The (010) surface plane of orthorhombic Al$_2$In$_3$P$_4$As [Imm2] (6.1 Å film) was studied in HISS, where its ionization energy equals 5.76 eV.

Within r2SCAN, W substituting for Ca in CaCuO2 [P4/mmm] (1 in 8) is found to have a lattice constant a of 3.861 Å, a lattice constant c of 3.101 Å, a mean distance from the doped site to its 8 nearest neighbours of 2.154 Å and a change in volume per atom of -0.566 %.

Within r²SCAN+rVV10, tetragonal CdNa$_2$SiSe$_4$ [I$\bar{4}$2m] is found to have a volume of 23.4 Å³ per atom.

The (001) surface plane of orthorhombic lithium superoxide [Pbca] (7.4 Å film) was studied in PBEsol+D3(BJ), where its ionization energy equals 4.73 eV.